| Crystal | Space group | System | Theory | Remark | Result |
|---|---|---|---|---|---|
| tetragonal SnZn₂Sb₂ | I4cm, No. 108 | (100) face, 12.5 Å thick film | BLYP | doubtful: it includes the strain energy of another functional's geometry | E_surf 0.08 J/m^2 |
| monoclinic HgZnSTe | P2, No. 3 | - | HSE06+D3(BJ) | - | calculated max. energy gap near E_F 1.263 eV; calculated energy separation between the highest filled and lowest empty states 1.263 eV |
| tetragonal Sr₂MgIn₂ | P4/mbm, No. 127 | Zn-for-In substitution (Zn_In), substituted fraction x = 1/12 | r2SCAN+D3(BJ)+SOC | doubtful | density of states within about 0.4 eV of the Fermi energy 0.745 states/eV per atom |
| orthorhombic Hg₃STe₂ | Cmc2₁, No. 36 | (100) face, 13.4 Å thick film | r²SCAN | - | average distance from each atom to its closest neighbor 2.641 angstrom; film thickness (nucleus to nucleus) 11.58 angstrom; shortest interatomic contact 2.525 angstrom |
| LaGa6Al | P4/mmm | Sn substituting for Ga (next to 2 Al and 3 Ga), 1 in 24 | PET-OMat-S (machine-learned potential) | - | energy of substitution 0.49 eV |
| monoclinic Hf₂ZrTaS₈ | P2/m, No. 10 | neutral Zr-on-Hf antisite defect (Zr_Hf) (site 1 of 2), 24-atom cell, μ_i = μ_i(pure element) | MACE-MPA-0 (machine-learned potential) | doubtful: it includes the strain energy of another functional's geometry | formation enthalpy 0.20 eV |
| tetragonal Cu₄O₃ | I4₁/amd, No. 141 | Be-for-Cu substitution (Be_Cu) (4-fold site), doped with 12.5% beryllium | BEEF-vdW | - | density of states within about 0.4 eV of the Fermi energy 0.334 states/eV per atom; spin polarization around the Fermi energy -6.80 %; net spin magnetic moment per cell 2.224 μB; maximum spin magnetic moment on a single atom 0.452 μB |
| rhombohedral In₂Ga₅Sb₇ | R3m, No. 160 | neutral In vacancy (V_In) (site 2 of 2), 42-atom cell, μ_i = μ_i(pure element) | SOGGA11 | doubtful: it includes the strain energy of another functional's geometry | formation enthalpy 0.78 eV |
| orthorhombic Cd₂Hg₄Zn₆Te₃Se₉ | Fmm2, No. 42 | - | PBEsol | - | ΔE_f -0.42 eV per atom |
| rhombohedral SrY₃Co | R-3m, No. 166 | Ni-for-Co substitution (Ni_Co), substituted fraction x = 1/7 | PBEsol | - | density of states within about 0.4 eV of the Fermi energy 1.273 states/eV per atom |
| rhombohedral tantalum disulfide (TaS₂) | R-3m, No. 166 | O-for-S substitution (O_S), doped with 5.56% oxygen | HISS | doubtful: a reported test of magnetic order or of stability may not show what is said of it | density of states within about 0.4 eV of the Fermi energy 0.263 states/eV per atom |
| TiNbRu3Al | Amm2 | - | PET-MAD-S 1.6 (machine-learned potential) | - | K_0 195 GPa |